DFT results

Ba2FeBiO6 (Fm-3m); r²SCAN+rVV10 (remark: not the ground state); density of states within about 0.2 eV of the Fermi level 0.086 states/eV per atom; spin polarisation near the Fermi level 56.34 %; largest spin moment on one atom 2.835 μB
La2AgAuGa4 (Amm2); DFT (r2SCAN); volume 21.2 Å³ per atom
MgCr5Te6Se2 (R3m); hybrid DFT (HSE06); largest spin moment on one atom 3.916 μB
LaCuS2 (Pnma); sX-LDA; calculated smallest direct gap 2.587 eV